{"formula": "La3Co3Sb", "sg": "P6_3/m", "xc": "r2SCAN", "remark": "doubtful; without LO-TO splitting", "highest optical phonon frequency at Γ [1/cm]": 275}